Relaxed structures from a DFT study of Ta on Al's site in InAlP2 (P-4m2)

They can include metastable forms and reference structures, such as a clean host or a free molecule. Learned potentials proposed many of the starting structures, and made any amorphous part.

A periodic cell (Al11In12P24Ta, charge +2), relaxed in r2SCAN:
48
Lattice="-4.0164 -8.0328 -5.6938 4.0164 -8.0328 5.6938 -8.0328 4.0164 5.6938" pbc="T T T"
Al -6.075 -6.021 -2.813
Ta -2.011 -6.029 -2.834
P -2.006 -8.063 -1.553
P -6.025 -8.038 -1.561
P -6.018 -3.996 -1.554
P -2.016 -12.067 -1.543
P -2.016 -4 -1.549
In -4.067 -8.028 0.032
In -8.045 -4.068 -0.032
In -4.069 -4.024 0.048
P -4.01 -10.045 1.543
P -8.027 -6.029 1.55
P -4.014 -1.996 1.547
P -0.002 -14.059 1.562
P -0.015 -10.051 1.558
P -4.011 -6.03 1.563
P -0.008 -6.038 1.565
P -8.038 -2.002 1.562
P -0.019 -2.01 1.559
Al -6.026 -10.031 2.82
Al -2.024 -10.022 2.849
Al -10.042 -6.083 2.805
Al -6.023 -6.025 2.845
Al -2.013 -6.024 2.865
Al -5.981 -2.004 2.887
Al -2.022 -2.021 2.86
P -6.019 -12.032 4.123
P -6.017 -8.036 4.129
P 2 -8.015 4.149
P -6.017 -4.024 4.136
P -2.006 -4.02 4.144
P -6.03 0.016 4.137
P -2.002 -8.034 4.153
In -8.017 -7.985 5.649
In -4.021 -7.967 5.663
In -0.003 -8.021 5.701
In -7.976 -4.013 5.717
In -4.005 -4.007 5.687
In -0.01 -4.015 5.693
In -7.986 -0.017 5.731
In -4.018 -0.002 5.684
In -8.02 3.958 5.651
P -0.002 -6.017 7.238
P -4.017 -2.004 7.231
P -4.01 -6.012 7.253
Al -6.024 -5.972 8.505
Al -1.999 -6.015 8.537
Al -6.012 -2.008 8.525

A periodic cell (Al11In12P24Ta, atomic moments summing to 1.2 μB), relaxed in r2SCAN:
48
Lattice="-4.0164 -8.0328 -5.6938 4.0164 -8.0328 5.6938 -8.0328 4.0164 5.6938" pbc="T T T"
Al -6.066 -6.031 -2.849
Ta -2.007 -6.028 -2.84
P -2.02 -12.064 -1.56
P -6.032 -8.035 -1.551
P -6.022 -4.023 -1.564
P -2.011 -8.095 -1.522
P -2.012 -3.956 -1.524
In -8.031 -8.03 0.007
In -4.035 -8.044 0.019
In -8.02 -4.028 -0.012
In -4.033 -4.004 0.018
P -0.06 -14.057 1.523
P 0.002 -6.023 1.542
P -7.973 -2.001 1.525
P -4.026 -10.051 1.561
P -0.006 -10.046 1.551
P -8.025 -6.025 1.555
P -4.015 -6.024 1.551
P -3.997 -1.996 1.56
P 0.004 -1.998 1.561
Al -2.013 -10.045 2.844
Al 1.999 -10.011 2.84
Al -10.035 -6.055 2.841
Al -6.018 -6.024 2.849
Al -2.002 -6.023 2.837
Al -6.031 -10.042 2.856
Al -5.987 -2.001 2.857
Al -1.996 -2.008 2.854
P -6.026 -12.051 4.145
P -6.019 -8.031 4.143
P -2 -8.033 4.124
P 1.995 -8.02 4.134
P -6.014 -4.015 4.139
P -2.006 -4.019 4.135
P -6.021 0.007 4.148
In -8.042 -8.02 5.673
In -3.999 -8.009 5.681
In -0.005 -8.031 5.694
In -8.015 -4.026 5.702
In -4.009 -4.011 5.694
In -0.004 -4.018 5.694
In -8.021 0.017 5.708
P -4.024 -6.012 7.248
P -0.029 -6.024 7.242
P -4.016 -2.006 7.248
Al -2.022 -6.023 8.546
Al -6.028 -2.009 8.529
In -4.027 -4.031 11.368

A periodic cell (Al11In12P24Ta, charge -2), relaxed in r2SCAN with forces of up to 0.22 eV/Å left:
48
Lattice="-4.0164 -8.0328 -5.6938 4.0164 -8.0328 5.6938 -8.0328 4.0164 5.6938" pbc="T T T"
Al -6.05 -6.037 -2.884
Al -2.015 -10.035 -2.836
P -2.04 -12.051 -1.59
P -2.029 -8.024 -1.589
P -6.02 -4.045 -1.591
P -2.027 -4.039 -1.603
P -6.049 -8.023 -1.542
In -0.051 -12.032 -0.024
In -4.002 -8.034 0
In -0.041 -8.024 -0.019
In -7.998 -4.026 -0.017
In -3.998 -3.993 -0.018
In -0.059 -3.962 -0.012
P -0.051 -14.047 1.497
P -0.025 -10.029 1.532
P -0.006 -6.001 1.532
P -7.984 -2.018 1.524
P -4.043 -10.05 1.568
P -8.033 -6.027 1.556
P -4.024 -6.014 1.554
P -3.999 -1.999 1.576
P -0.005 -1.978 1.563
Al -2.018 -10.058 2.838
Al -2.003 -6.012 2.827
Al 1.973 -6.031 2.837
Ta -10.045 -2.019 2.792
Al -6.004 -2.004 2.843
Al -6.041 -10.054 2.878
Al 1.965 -10.05 2.851
Al -6.021 -6.024 2.852
Al -1.996 -1.989 2.861
P -6.028 -8.033 4.148
P -2.009 -8.03 4.106
P 1.969 -8.041 4.105
P -6.03 -4.016 4.142
P -2.017 -4.012 4.143
P -6.04 -12.07 4.154
P -6.043 0.002 4.153
In -3.998 -8.038 5.697
In -0.013 -8.043 5.691
In 3.964 -8.026 5.671
In -4.035 -4.027 5.703
In -0.002 -4.017 5.693
In -4.038 0.001 5.707
P -0.043 -6.029 7.241
P -4.042 -6.025 7.251
P -4.028 -2.016 7.26
Al -2.04 -6.033 8.552

A periodic cell (Al11In12P24Ta, charge -2, atomic moments summing to 1 μB), relaxed in r2SCAN:
48
Lattice="-4.0164 -8.0328 -5.6938 4.0164 -8.0328 5.6938 -8.0328 4.0164 5.6938" pbc="T T T"
Al -6.032 -6.037 -2.86
Al -2.011 -10.02 -2.814
P -2.032 -12.052 -1.575
P -5.988 -4.038 -1.564
P -2.013 -4.034 -1.556
P -6.022 -8.026 -1.527
P -2.01 -8.014 -1.527
In -8.038 -8.02 0.017
In -3.998 -8.034 0.033
In -0.014 -8.033 0.026
In -8.005 -4.027 -0.027
In -3.982 -4.017 0.023
In -0.028 -3.973 0.02
P -0.059 -14.066 1.475
P -0.008 -10.062 1.543
P -0.002 -6.01 1.55
P -7.96 -2.006 1.489
P -4.023 -10.063 1.576
P -8.038 -6.012 1.565
P -4.018 -6.02 1.58
P -3.99 -1.992 1.569
P 0.005 -1.978 1.584
Al -2.001 -10.059 2.847
Al -1.995 -6.017 2.845
Al 1.986 -6.028 2.848
Ta -10.039 -2.018 2.775
Al -6.028 -10.051 2.862
Al 1.985 -10.061 2.853
Al -6.028 -6.017 2.86
Al -5.992 -1.992 2.851
Al -1.993 -1.993 2.869
P -6.024 -12.064 4.139
P -6.022 -8.032 4.136
P -1.987 -8.033 4.113
P 1.981 -8.043 4.107
P -2.009 -4.012 4.146
P -6.032 -4.005 4.151
P -6.032 0.009 4.16
In -8.053 -8.031 5.662
In -3.994 -8.017 5.671
In 0.003 -8.033 5.693
In -4.023 -4.008 5.702
In 0.002 -4.024 5.702
P -4.031 -6.018 7.246
P -0.023 -6.031 7.253
P -4.022 -2.001 7.264
Al -2.027 -6.032 8.542
In -4.04 -4.039 11.351

A periodic cell (Al11In12P24Ta, charge -2, atomic moments summing to 1.9 μB), relaxed in r2SCAN:
48
Lattice="-4.0164 -8.0328 -5.6938 4.0164 -8.0328 5.6938 -8.0328 4.0164 5.6938" pbc="T T T"
Al -6.055 -6.037 -2.858
Al -2.009 -10.019 -2.827
P -2.037 -12.047 -1.571
P -5.996 -4.042 -1.566
P -6.02 -8.023 -1.532
P -2.001 -8.034 -1.529
P -1.994 -4.009 -1.533
In -0.027 -12.07 -0.018
In -8.032 -8.017 0.011
In -3.992 -8.05 0.01
In -0.015 -8.044 0.012
In -8.009 -4.007 -0.027
In -3.986 -4 0.009
In -0.009 -3.978 0.011
P -0.097 -14.064 1.516
P 0 -6.011 1.541
P -7.911 -2 1.502
P -4.029 -10.061 1.587
P -0.005 -10.07 1.55
P -8.031 -6.007 1.558
P -4.011 -6.025 1.558
P -3.97 -1.995 1.588
P 0.019 -1.972 1.572
Al -2.001 -10.063 2.849
Al -6.018 -6.015 2.847
Al -1.996 -6.021 2.836
Al 1.985 -6.026 2.846
Ta -10.018 -2.008 2.756
Al -6.037 -10.051 2.863
Al 1.986 -10.059 2.858
Al -5.984 -1.994 2.855
Al -1.974 -1.992 2.865
P -6.039 -12.056 4.145
P -6.037 -8.03 4.133
P -1.991 -8.035 4.115
P 1.978 -8.037 4.122
P -6.029 -4.007 4.145
P -2.007 -4.015 4.143
P -6.027 0.007 4.155
In -4.008 -8.034 5.667
In -0.007 -8.044 5.707
In 3.99 -8.023 5.679
In -4.022 -4.015 5.697
In -0.006 -4.023 5.71
P -4.042 -6.028 7.241
P -0.049 -6.03 7.255
P -4.027 -2.005 7.257
Al -2.044 -6.026 8.546

A periodic cell (Al11In12P24Ta, charge -1, atomic moments summing to 0.7 μB), relaxed in r2SCAN with forces of up to 0.10 eV/Å left:
48
Lattice="-4.0164 -8.0328 -5.6938 4.0164 -8.0328 5.6938 -8.0328 4.0164 5.6938" pbc="T T T"
Al -6.058 -6.034 -2.864
Al -2.002 -10.047 -2.822
P -2.017 -12.062 -1.564
P -6.023 -4.029 -1.567
P -6.039 -8.035 -1.543
P -2.005 -8.048 -1.531
P -2.016 -3.999 -1.547
In -0.012 -12.044 -0.014
In -8.038 -8.022 0.016
In -4.017 -8.045 0.006
In -8.014 -4.024 -0.003
In -4.015 -4.009 0.005
In -0.012 -3.988 0.006
P -0.05 -14.057 1.518
P -0.01 -10.045 1.545
P 0.008 -6.018 1.541
P -7.974 -2.003 1.522
P -4.032 -10.054 1.564
P -8.025 -6.021 1.565
P -4.015 -6.024 1.553
P -3.989 -1.999 1.559
P 0.012 -1.996 1.571
Al -2.013 -10.051 2.84
Al -1.997 -6.02 2.831
Al 1.998 -6.028 2.843
Ta -10.036 -2.013 2.825
Al -5.988 -1.996 2.844
Al -6.031 -10.047 2.867
Al 1.987 -10.033 2.856
Al -6.014 -6.024 2.854
Al -1.991 -2.001 2.853
P -6.016 -8.032 4.147
P -1.998 -8.03 4.115
P 1.995 -8.029 4.124
P -6.013 -4.011 4.141
P -2.007 -4.016 4.137
P -6.028 -12.059 4.152
P -6.023 0.008 4.154
In -3.991 -8.016 5.69
In -0.001 -8.034 5.688
In 3.995 -8.042 5.682
In -8.027 -4.019 5.699
In -4.015 -4.012 5.7
In 0.001 -4.022 5.693
P -0.036 -6.03 7.243
P -4.031 -6.011 7.252
P -4.018 -2.004 7.256
Al -2.029 -6.026 8.548

A periodic cell (Al11In12P24Ta, charge -1, atomic moments summing to 1.6 μB), relaxed in r2SCAN with forces of up to 0.12 eV/Å left:
48
Lattice="-4.0164 -8.0328 -5.6938 4.0164 -8.0328 5.6938 -8.0328 4.0164 5.6938" pbc="T T T"
Ta -2.086 -6.029 -2.907
Al -2.004 -10.042 -2.83
Al -6.078 -6.032 -2.844
P -2.017 -12.059 -1.569
P -6.006 -4.034 -1.553
P -1.989 -8.057 -1.523
P -6.023 -8.027 -1.535
P -1.978 -3.997 -1.524
In -4.011 -12.05 0.004
In -8.035 -8.02 0.006
In -3.999 -8.044 0.008
In -8.013 -3.996 -0.006
In -3.99 -4.01 0.008
P -0.143 -14.062 1.478
P 0.004 -6.014 1.541
P -4.019 -10.054 1.573
P 0.005 -10.053 1.566
P -8.035 -6.01 1.556
P -4.012 -6.028 1.553
P -7.988 -2.001 1.554
P -3.981 -2.002 1.568
P 0.016 -1.98 1.578
Al -6.024 -6.017 2.843
Al -1.997 -6.025 2.838
Al 1.995 -6.031 2.842
Al -5.996 -1.995 2.844
Al -1.997 -10.056 2.853
Al -6.034 -10.047 2.853
Al 2.003 -10.045 2.857
Al -1.983 -1.998 2.863
P -6.022 -12.052 4.14
P -6.025 -8.028 4.13
P -1.996 -8.034 4.128
P 1.995 -8.035 4.128
P -6.021 -4.01 4.135
P -2.003 -4.018 4.141
P -6.021 0.005 4.145
In -8.042 -8.012 5.672
In -4.003 -8.043 5.684
In 0.004 -8.038 5.7
In -8.019 -4.028 5.707
In -4.018 -4.014 5.69
In -8.012 0.039 5.713
P -4.031 -6.026 7.238
P -0.047 -6.024 7.241
P -4.023 -2.004 7.249
Al -2.036 -6.025 8.544
In -4.02 -4.035 11.365

A periodic cell (Al11In12P24Ta, charge +1, atomic moments summing to 0.6 μB), relaxed in r2SCAN:
48
Lattice="-4.0164 -8.0328 -5.6938 4.0164 -8.0328 5.6938 -8.0328 4.0164 5.6938" pbc="T T T"
Al -6.088 -6.025 -2.82
Ta -2.013 -6.026 -2.843
P -2.016 -12.073 -1.553
P -2.014 -8.093 -1.553
P -6.031 -8.041 -1.554
P -2.018 -3.959 -1.554
P -6.028 -4.006 -1.548
In -8.027 -8.034 0.006
In -4.05 -8.035 0.023
In -8.04 -4.039 -0.01
In -4.049 -4.018 0.033
P -4.017 -10.048 1.549
P -0.017 -10.044 1.545
P -0.002 -2.008 1.55
P -0.059 -14.054 1.557
P -8.022 -6.025 1.552
P -4.01 -6.027 1.557
P -0.008 -6.029 1.55
P -7.982 -1.996 1.564
P -3.992 -1.998 1.551
Al -6.027 -10.038 2.836
Al -2.019 -10.036 2.847
Al -10.035 -6.079 2.819
Al -6.017 -6.025 2.847
Al -2.007 -6.025 2.855
Al -5.966 -2.003 2.877
Al -1.998 -2.014 2.852
P -6.023 -12.039 4.136
P -6.019 -8.036 4.133
P -2.003 -8.037 4.14
P 1.998 -8.012 4.142
P -6.011 -4.022 4.14
P -2.002 -4.019 4.136
P -6.017 0.01 4.147
In -8.027 -8.006 5.66
In -4.013 -7.991 5.674
In -0.002 -8.025 5.699
In -7.999 -4.013 5.701
In -4.001 -4.01 5.692
In -0.004 -4.021 5.695
In -8.007 -0.006 5.71
P -4.019 -6.011 7.248
P -0.027 -6.022 7.246
P -4.017 -2.007 7.243
Al -6.034 -5.972 8.512
Al -2.019 -6.021 8.546
Al -6.022 -2.011 8.526
In -4.014 -4.046 11.358

A periodic cell (Al23In24P48Ta, charge +2), relaxed in r2SCAN:
96
Lattice="0 8.0328 11.3876 8.0328 -12.0491 0 8.0328 12.0491 0" pbc="T T T"
In 8.047 -0.006 0.004
In 12.041 -0.004 0.005
In 8.045 4.018 0.009
In 12.041 4.021 0.01
P 8.034 -10.04 1.546
P 12.052 -2.01 1.549
P 8.038 2.005 1.548
P 12.046 2.007 1.548
P 8.027 10.041 1.549
P 8.029 -6.025 1.552
P 4.023 -2.011 1.553
P 8.033 -2.011 1.551
P 4.016 2.01 1.557
P 4.026 6.026 1.55
P 8.034 6.022 1.553
P 12.051 6.024 1.556
Al 6.017 -6.016 2.848
Al 10.043 -5.974 2.81
Al 6.035 -2.018 2.847
Al 10.042 -2.008 2.839
Al 6.034 6.034 2.847
Al 10.04 6.024 2.844
Al 6.015 10.032 2.846
Al 10.04 9.988 2.81
Ta 2.006 2.009 2.859
Al 6.08 2.01 2.886
Al 10.04 2.011 2.857
Al 14.003 2.009 2.883
P 6.027 -4.017 4.143
P 10.046 -4.014 4.141
P 6.035 -0.006 4.138
P 10.043 -0.004 4.133
P 14.051 -0.006 4.139
P 6.036 4.024 4.142
P 10.044 4.022 4.141
P 14.054 4.023 4.14
P 6.028 8.033 4.141
P 10.043 8.03 4.146
P 2.007 -0.014 4.154
P 2.009 4.027 4.16
In 8.034 -4.009 5.684
In 4.085 0.003 5.736
In 8.053 0.005 5.697
In 12.033 0.003 5.697
In 4.089 4.011 5.742
In 8.05 4.018 5.705
In 12.037 4.014 5.702
In 15.998 4.014 5.741
In 4.022 8.04 5.685
In 8.032 8.025 5.69
In 12.055 8.023 5.691
In 7.965 12.051 5.74
P 8.032 -6.012 7.242
P 8.031 -2.008 7.236
P 8.03 2.006 7.244
P 12.055 2.005 7.244
P 4.021 6.035 7.24
P 8.034 6.028 7.245
P 12.049 6.023 7.243
P 4.021 10.04 7.239
P 8.037 10.03 7.246
P 12.047 10.033 7.242
P 4.016 2.005 7.264
P 8.034 14.055 7.264
Al 6.032 -2.006 8.534
Al 10.041 -2.008 8.515
Al 10.042 2.021 8.527
Al 2.01 6.011 8.528
Al 6.031 6.018 8.543
Al 10.041 6.024 8.542
Al 14.05 6.017 8.54
Al 6.019 10.038 8.538
Al 10.042 10.042 8.547
Al 6.037 2.013 8.555
Al 6.011 14.059 8.556
Al 10.04 14.058 8.563
P 6.014 -0.008 9.842
P 10.043 -0.003 9.814
P 2.011 4.021 9.838
P 6.025 4.018 9.845
P 10.043 4.014 9.834
P 14.062 4.017 9.844
P 2.011 8.034 9.813
P 6.034 8.034 9.843
P 10.045 8.034 9.832
P 14.05 8.038 9.835
P 6.039 12.038 9.842
P 10.044 12.047 9.837
In 8.042 0.065 11.34
In 4.011 7.969 11.343
In 4.011 12.112 11.341
In 8.04 20.021 11.339
In 4.018 4.003 11.385
In 8.04 4.027 11.381
In 12.047 4.029 11.379
In 8.036 16.051 11.385

A periodic cell (Al23In24P48Ta, atomic moments summing to 1.2 μB), relaxed in r2SCAN:
96
Lattice="0 8.0328 11.3876 8.0328 -12.0491 0 8.0328 12.0491 0" pbc="T T T"
In 4.019 -4.014 0
In 8.031 -4.017 0
In 12.051 -4.015 0.001
In 8.037 0.005 0.001
In 12.046 0.005 -0.001
P 7.969 -10.042 1.525
P 8.033 -2.006 1.546
P 12.05 -2.003 1.547
P 4.056 2.008 1.545
P 8.049 2.011 1.547
P 4.019 6.023 1.548
P 8.029 6.02 1.545
P 12.046 6.021 1.544
P 8.034 -6.023 1.555
P 4.014 -2.009 1.555
P 12.034 2.009 1.551
P 8.03 10.038 1.55
Al 6.02 -6.022 2.843
Al 10.045 -5.984 2.846
Al 6.025 -2.009 2.845
Al 10.04 -1.992 2.842
Ta 1.986 2.012 2.845
Al 6.056 2.007 2.844
Al 10.04 2.007 2.848
Al 6.024 6.024 2.847
Al 10.037 6.008 2.84
Al 6.022 10.04 2.848
Al 10.038 10.002 2.847
Al 14.02 2.009 2.853
P 6.027 -4.017 4.143
P 10.041 -3.987 4.144
P 6.027 -0.001 4.141
P 10.043 0.005 4.147
P 14.058 -0.001 4.143
P 6.028 4.014 4.138
P 10.042 4.009 4.142
P 14.052 4.021 4.14
P 6.026 8.032 4.143
P 10.041 8.003 4.142
P 2.011 -0.053 4.157
P 2.017 4.073 4.158
In 8.025 -8.014 5.698
In 8.034 -4.015 5.696
In 4.028 -0.011 5.707
In 8.033 -0.001 5.697
In 12.051 0 5.697
In 4.031 4.039 5.707
In 8.034 4.017 5.691
In 12.047 4.016 5.692
In 4.017 8.036 5.694
In 8.034 8.028 5.693
In 12.049 8.027 5.692
In 8.025 12.036 5.709
P 8.035 -2.009 7.247
P 4.011 2.014 7.235
P 8.033 2.01 7.243
P 12.047 2.01 7.244
P 8.036 6.021 7.242
P 12.045 6.019 7.243
P 4.015 10.04 7.246
P 8.036 14.065 7.231
P 8.026 -6.017 7.257
P 4.021 6.039 7.259
P 8.024 10.026 7.255
P 12.054 10.029 7.251
Al 6.027 -2.01 8.543
Al 10.042 -2.007 8.544
Al 6.019 2.013 8.531
Al 10.039 2.007 8.542
Al 2.006 6.029 8.546
Al 6.032 6.023 8.541
Al 10.039 6.022 8.541
Al 14.048 6.021 8.541
Al 6.018 10.036 8.547
Al 10.039 10.04 8.539
Al 6.03 14.063 8.528
Al 10.038 14.059 8.534
P 6.017 0.006 9.824
P 10.044 0 9.839
P 2.011 4.015 9.834
P 6.026 4.015 9.833
P 10.042 4.015 9.837
P 14.057 4.013 9.834
P 2.014 8.036 9.84
P 6.034 8.026 9.834
P 10.042 8.032 9.832
P 14.049 8.028 9.829
P 6.034 12.058 9.819
P 10.043 12.051 9.83
In 8.023 0.015 11.373
In 4.03 8.025 11.381
In 16.058 8.018 11.371
In 8.034 12.048 11.382
In 12.048 12.046 11.385
In 4.032 12.055 11.376
In 8.033 16.065 11.386

A periodic cell (Al23In24P48Ta, charge -1, atomic moments summing to 1.6 μB), relaxed in r2SCAN:
96
Lattice="0 8.0328 11.3876 8.0328 -12.0491 0 8.0328 12.0491 0" pbc="T T T"
In 4.036 0.001 0.007
In 8.038 0.003 0
In 12.046 0.005 0.004
P 7.917 -10.035 1.544
P 8.033 -6.011 1.549
P 8.035 -2.008 1.55
P 12.047 -2.01 1.548
P 8.059 2.013 1.541
P 12.007 2.013 1.544
P 4.018 6.032 1.548
P 8.036 6.025 1.542
P 12.05 6.027 1.544
P 8.033 10.032 1.55
P 4.018 -2.018 1.556
P 4.104 2.011 1.554
Al 6.021 -6.027 2.847
Ta 1.99 2.014 2.785
Al 6.063 2.01 2.845
Al 10.032 2.012 2.842
Al 13.999 2.009 2.849
Al 6.027 6.026 2.844
Al 10.041 6.013 2.843
Al 6.022 10.044 2.848
Al 10.043 -5.988 2.857
Al 6.026 -2.007 2.851
Al 10.04 -1.991 2.851
Al 10.041 10.01 2.861
P 6.029 -4.019 4.144
P 2.01 -0.041 4.135
P 6.035 0.002 4.137
P 10.039 0.011 4.149
P 14.048 0.001 4.138
P 6.037 4.02 4.133
P 10.039 4.013 4.143
P 14.046 4.017 4.137
P 2.012 4.067 4.133
P 6.028 8.034 4.143
P 10.04 8.006 4.148
P 10.043 -3.988 4.151
In 8.042 -8.008 5.666
In 8.034 -4.019 5.703
In 4.012 -0.01 5.672
In 8.028 -0.005 5.699
In 12.053 -0.003 5.697
In 4.014 4.043 5.671
In 8.031 4.021 5.694
In 12.05 4.022 5.691
In 4.02 8.034 5.701
In 8.034 8.034 5.7
In 12.052 8.033 5.695
In 8.041 12.037 5.676
P 4.011 2.016 7.213
P 8.031 2.009 7.245
P 12.048 2.012 7.243
P 8.032 6.023 7.25
P 12.049 6.023 7.247
P 8.036 14.068 7.213
P 8.031 -6.017 7.264
P 8.034 -2.009 7.255
P 4.016 6.035 7.263
P 4.017 10.041 7.253
P 8.027 10.033 7.257
P 12.046 10.035 7.25
Al 6.017 -2.009 8.541
Al 6.007 2.012 8.523
Al 10.04 2.004 8.544
Al 6.023 6.029 8.546
Al 10.04 6.024 8.541
Al 14.055 6.031 8.545
Al 6.028 10.036 8.548
Al 10.038 10.038 8.542
Al 6.038 14.062 8.52
Al 10.039 14.065 8.517
Al 10.042 -2.007 8.553
Al 2.006 6.038 8.557
P 6.015 0.008 9.821
P 10.046 0.005 9.844
P 2.01 4.015 9.83
P 6.026 4.014 9.828
P 10.046 4.015 9.834
P 14.06 4.016 9.825
P 6.033 8.03 9.835
P 10.043 8.03 9.833
P 14.047 8.035 9.834
P 6.04 12.059 9.814
P 10.043 12.058 9.819
P 2.014 8.037 9.851
In 8.018 0.007 11.38
In 4.019 4.023 11.381
In 8.033 4.019 11.382
In 12.057 4.014 11.383
In 16.054 8.034 11.384
In 4.044 12.048 11.383
In 8.04 12.05 11.377
In 12.045 12.051 11.381
In 8.034 16.069 11.379

A periodic cell (Al23In24P48Ta, charge +1, atomic moments summing to 0.6 μB), relaxed in r2SCAN:
96
Lattice="0 8.0328 11.3876 8.0328 -12.0491 0 8.0328 12.0491 0" pbc="T T T"
In 8.041 0.001 0.003
In 12.044 0.003 0.003
In 8.041 4.018 0.003
In 12.042 4.021 0.005
P 8.027 -6.02 1.546
P 4.02 -2.013 1.548
P 8.031 -2.007 1.547
P 12.05 -2.007 1.545
P 8.049 2.009 1.549
P 12.031 2.011 1.549
P 4.024 6.03 1.543
P 8.034 6.023 1.548
P 8.026 10.038 1.544
P 7.983 -10.041 1.563
P 4.061 2.014 1.569
P 12.049 6.026 1.551
Al 6.019 -6.019 2.846
Al 10.043 -5.965 2.818
Al 6.029 -2.012 2.845
Al 10.04 -1.995 2.837
Al 6.029 6.031 2.844
Al 10.039 6.014 2.843
Al 6.017 10.038 2.844
Al 10.038 9.985 2.822
Ta 2.002 2.013 2.857
Al 6.08 2.012 2.873
Al 10.039 2.011 2.856
Al 13.998 2.009 2.873
P 6.026 -4.016 4.14
P 10.045 -3.992 4.139
P 2.003 -0.053 4.138
P 6.033 -0.004 4.142
P 10.042 0.001 4.139
P 14.051 -0.005 4.143
P 6.034 4.026 4.146
P 10.042 4.018 4.145
P 14.052 4.023 4.144
P 2.013 4.075 4.141
P 6.027 8.034 4.138
P 10.041 8.012 4.143
In 8.035 -4.008 5.684
In 4.048 0.003 5.71
In 8.043 0.001 5.698
In 12.04 0 5.698
In 4.053 4.021 5.718
In 8.042 4.021 5.704
In 12.042 4.017 5.703
In 16.035 4.021 5.711
In 4.02 8.044 5.685
In 8.031 8.027 5.689
In 12.052 8.025 5.687
In 7.999 12.048 5.716
P 8.034 -6.013 7.238
P 8.033 -2.01 7.242
P 4.013 2.009 7.247
P 8.03 2.006 7.246
P 12.05 2.005 7.246
P 4.017 6.039 7.239
P 8.032 6.029 7.247
P 12.047 6.026 7.245
P 4.016 10.04 7.244
P 8.032 10.032 7.243
P 12.047 10.036 7.236
P 8.037 14.059 7.245
Al 6.026 -2.006 8.535
Al 10.04 -2.01 8.531
Al 6.027 2.011 8.546
Al 10.04 2.012 8.538
Al 2.008 6.022 8.535
Al 6.024 6.025 8.541
Al 10.039 6.027 8.543
Al 14.054 6.022 8.537
Al 6.02 10.038 8.539
Al 10.04 10.043 8.54
Al 6.02 14.059 8.543
Al 10.04 14.06 8.548
P 6.017 -0.004 9.839
P 10.042 -0.006 9.831
P 2.009 4.021 9.833
P 6.022 4.019 9.835
P 10.042 4.016 9.834
P 14.063 4.017 9.832
P 2.009 8.037 9.832
P 6.026 8.035 9.844
P 10.043 8.037 9.833
P 14.054 8.038 9.834
P 6.035 12.045 9.835
P 10.043 12.05 9.831
In 8.035 0.032 11.367
In 4.018 4.011 11.382
In 8.033 4.024 11.379
In 12.052 4.025 11.377
In 4.014 8.004 11.371
In 4.018 12.08 11.365
In 8.033 16.058 11.382
In 8.033 20.055 11.367

A periodic cell (Al11In12P24Ta, charge +2), relaxed in HSE06:
48
Lattice="-4.0164 -8.0328 -5.6938 4.0164 -8.0328 5.6938 -8.0328 4.0164 5.6938" pbc="T T T"
Al -6.081 -6.022 -2.805
Ta -2.011 -6.028 -2.837
P -6.031 -8.04 -1.558
P -2.015 -12.064 -1.543
P -2.01 -8.061 -1.546
P -6.026 -3.998 -1.548
P -2.017 -3.999 -1.544
In -4.08 -8.028 0.038
In -8.052 -4.07 -0.034
In -4.079 -4.024 0.054
P -4.01 -10.045 1.54
P -8.029 -6.028 1.543
P -4.012 -1.997 1.546
P -0.015 -2.013 1.55
P -0.008 -14.057 1.554
P -0.015 -10.044 1.551
P -4.012 -6.029 1.561
P -0.005 -6.031 1.565
P -8.031 -1.999 1.556
Al -6.025 -10.033 2.823
Al -2.023 -10.025 2.849
Al -10.04 -6.082 2.803
Al -6.025 -6.022 2.844
Al -2.011 -6.024 2.866
Al -5.975 -2.006 2.893
Al -2.017 -2.022 2.858
P -6.02 -12.039 4.12
P -6.02 -8.034 4.125
P -6.016 -4.023 4.142
P -2.007 -4.019 4.145
P -6.02 0.015 4.14
P -2.001 -8.037 4.153
P 2.001 -8.022 4.154
In -8.017 -7.975 5.643
In -8.015 3.951 5.645
In -4.023 -7.961 5.653
In -0.003 -8.022 5.703
In -7.97 -4.005 5.724
In -4.003 -4.005 5.692
In -0.008 -4.014 5.693
In -7.974 -0.019 5.73
In -4.014 -0.009 5.693
P -4.014 -6.013 7.244
P -0.002 -6.016 7.237
P -4.018 -2.006 7.237
Al -6.024 -5.971 8.501
Al -2.003 -6.02 8.532
Al -6.012 -2.011 8.534

A periodic cell (Al11In12P24Ta, charge +1, net moment 1 μB), relaxed in HSE06:
48
Lattice="-4.0164 -8.0328 -5.6938 4.0164 -8.0328 5.6938 -8.0328 4.0164 5.6938" pbc="T T T"
Al -6.084 -6.025 -2.819
Ta -2.014 -6.026 -2.848
P -2.015 -8.085 -1.557
P -2.016 -3.966 -1.558
P -2.014 -12.068 -1.547
P -6.026 -8.041 -1.548
P -6.029 -4.005 -1.544
In -8.029 -8.036 0.004
In -4.045 -8.034 0.022
In -8.04 -4.034 -0.006
In -4.046 -4.021 0.028
P -4.019 -10.046 1.546
P -0.017 -10.046 1.54
P -8.022 -6.026 1.546
P -0.004 -6.03 1.544
P -3.994 -2.003 1.544
P -0.002 -2.005 1.545
P -0.054 -14.055 1.558
P -4.01 -6.028 1.552
P -7.986 -1.995 1.566
Al -6.029 -10.04 2.839
Al -2.02 -10.033 2.848
Al -10.035 -6.074 2.819
Al -6.018 -6.024 2.849
Al -2.005 -6.025 2.852
Al -5.968 -2.003 2.877
Al -1.999 -2.016 2.851
P -6.021 -12.041 4.143
P -6.018 -8.037 4.138
P -2.004 -8.033 4.147
P 1.997 -8.015 4.145
P -6.013 -4.02 4.147
P -2.004 -4.019 4.141
P -6.024 0.01 4.152
In -8.025 -8.009 5.663
In -4.015 -7.996 5.676
In -0.003 -8.025 5.701
In -8.004 -4.014 5.701
In -4.002 -4.012 5.692
In -0.005 -4.017 5.694
In -8.012 -0.005 5.711
P -4.018 -6.016 7.243
P -0.024 -6.018 7.241
P -4.017 -2.008 7.237
Al -6.034 -5.976 8.511
Al -2.016 -6.021 8.545
Al -6.021 -2.009 8.53
In -4.014 -4.042 11.36
